r2SCAN+rVV10 run on Dy2SbSe [Pmmn] (remark: 100% if the elements aren't told apart) finished: Wulff area fraction of the main facet family = 66 %
r²SCAN run on Hf3Zr6N [#36] (remark: 38% if the elements aren't told apart) finished: Wulff area fraction of the main facet family = 25.7 %
r2SCAN+rVV10 run on In4Se3S2 [#11] finished: Wulff area fraction of the main facet family = 50 %, ECS flatness = 2.56, equilibrium crystal shape (ECS) sphericity Ψ = 0.78
r2SCAN+rVV10 run on TlPm4Te3 [#65] (remark: 97% if the elements aren't told apart) finished: Wulff area fraction of the main facet family = 67 %
r2SCAN+rVV10 run on Sc3Hf4N8 [#12] (remark: 100% if the elements aren't told apart) finished: Wulff area fraction of the main facet family = 34 %
r²SCAN run on Zr5BN4 [#87] (remark: 94% if the elements aren't told apart) finished: Wulff area fraction of the main facet family = 60.7 %
r²SCAN run on Ti3V2Mn3 [#71] (remark: 35% if the elements aren't told apart) finished: Wulff area fraction of the main facet family = 25 %
r2SCAN+rVV10 run on Pr2Au5Zn5 [#65] (remark: 25% if the elements aren't told apart) finished: Wulff area fraction of the main facet family = 16 %